Calculated properties

When C14H28Cu2O20 (P-1) is calculated with r2SCAN+rVV10, the Vzz at the Cu nucleus is -17.2 ×10²¹ V/m², the EFG asymmetry parameter η at the Cu site is 0.44, the magnitude of CQ(Cu) is 91.7 MHz and the highest Cu NQR frequency is 47.3 MHz. When Ba3InGa3 (C2/m) is calculated with DFT-r2SCAN, the Vzz at the In nucleus is -3.04 ×10²¹ V/m², the EFG asymmetry parameter η at the In site is 0.79, the magnitude of CQ(In) is 56.7 MHz and the highest In NQR frequency is 8.95 MHz. We ran DFT-r2SCAN on LaY2Ni2B2N3 (I4/mmm) and found that its Vzz at the B nucleus is -1.69 ×10²¹ V/m², its EFG asymmetry parameter η at the B site is 0.00, its magnitude of CQ(B) is 1.66 MHz and its highest B NQR frequency is 0.831 MHz. When BaMg2PtSi (I4mm) is calculated with DFT-r2SCAN, the Vzz at the Ba nucleus is 12.7 ×10²¹ V/m², the EFG asymmetry parameter η at the Ba site is 0.00, the magnitude of CQ(Ba) is 72.8 MHz, the highest Ba NQR frequency is 36.4 MHz, the Vzz at the Mg nucleus is 0.89 ×10²¹ V/m² and the EFG asymmetry parameter η at the Mg site is 0.30. We ran DFT-r2SCAN on La6SiN4 (Cmcm) and found that its Vzz at the Si nucleus is 1.70 ×10²¹ V/m² and its EFG asymmetry parameter η at the Si site is 0.58. We ran DFT-r2SCAN on YSc2Ni4Ge4 (Immm) and found that its Vzz at the Ni nucleus is -2.52 ×10²¹ V/m², its EFG asymmetry parameter η at the Ni site is 0.82, its magnitude of CQ(Ni) is 9.85 MHz and its highest Ni NQR frequency is 5.45 MHz. When cadmium antimonide (Pbca) is calculated with r2SCAN+rVV10, the Vzz at the Cd nucleus is 10.7 ×10²¹ V/m², the EFG asymmetry parameter η at the Cd site is 0.77, the Vzz at the Sb nucleus is 20.5 ×10²¹ V/m², the EFG asymmetry parameter η at the Sb site is 0.28, the magnitude of CQ(Sb) is 269 MHz and the highest Sb NQR frequency is 79.4 MHz. We ran DFT-r2SCAN on SrEuAl3O7 (Cmm2) and found that its Vzz at the Sr nucleus is -7.35 ×10²¹ V/m², its EFG asymmetry parameter η at the Sr site is 0.35, its magnitude of CQ(Sr) is 54.2 MHz and its highest Sr NQR frequency is 8.95 MHz. When AgTa2Se2S4 (C2/m) is calculated with r2SCAN+rVV10, the Vzz at the Ag nucleus is 13.2 ×10²¹ V/m², the EFG asymmetry parameter η at the Ag site is 0.02, the Vzz at the Ta nucleus is 15.9 ×10²¹ V/m², the EFG asymmetry parameter η at the Ta site is 0.95, the magnitude of CQ(Ta) is 1221 MHz and the highest Ta NQR frequency is 236 MHz. When LaRhZn2 (Pmmn) is calculated with DFT-r2SCAN, the Vzz at the La nucleus is 11.8 ×10²¹ V/m², the EFG asymmetry parameter η at the La site is 0.16, the magnitude of CQ(La) is 58.9 MHz, the highest La NQR frequency is 12.6 MHz, the Vzz at the Rh nucleus is 12.1 ×10²¹ V/m² and the EFG asymmetry parameter η at the Rh site is 0.75. We ran DFT-r2SCAN on Rb2K(CO3)2 (C2/m) and found that its Vzz at the Rb nucleus is 4.45 ×10²¹ V/m², its EFG asymmetry parameter η at the Rb site is 0.03, its magnitude of CQ(Rb) is 14.4 MHz, its highest Rb NQR frequency is 7.18 MHz, its Vzz at the K nucleus is -1.49 ×10²¹ V/m² and its EFG asymmetry parameter η at the K site is 0.53. We ran r2SCAN+rVV10 on K3PoF (Pm-3m) and found that its Vzz at the K nucleus is -1.62 ×10²¹ V/m², its EFG asymmetry parameter η at the K site is 0.00, its magnitude of CQ(K) is 2.36 MHz, its highest K NQR frequency is 1.18 MHz, its Vzz at the Po nucleus is 0.00 ×10²¹ V/m² and its Vzz at the F nucleus is 0.00 ×10²¹ V/m².